Simulation summary

1. unpassivated β-Ga₂O₃ (010) surface, etch step *OH + *OH → *O + H2O(g) (H2O forming from OH and a neighbouring OH; once the site has reacted with 2 HF), 1.37 nm² surface cell: r2SCAN+rVV10 (remark: the saddle covers only a later part of the step; the surface is metastable, as it has a lower form) O-H distance at the transition state (a bond that the reaction forms) 1.10 Å, scissile O–H bond length in the transition structure 1.47 Å, O-Ga bond length at the saddle point, shorter of two broken bonds 1.99 Å, transition-state O-Ga bond length, longer of the two bonds broken 2.90 Å, lower limit for the imaginary reaction-coordinate frequency of the activated complex 223 cm⁻¹
2. (101) surface of α-cristobalite SiO₂ with a single-silanol density of 4.9 nm⁻², etch step (*O)3Si(CH3) + OH(g) → (*O)3Si(CH2•) + H2O(g) (OH• taking H), 1.63 nm² surface cell: r2SCAN+rVV10 O-H distance at the transition state (a bond that the reaction forms) 1.52 Å, scissile C–H bond length in the transition structure 1.15 Å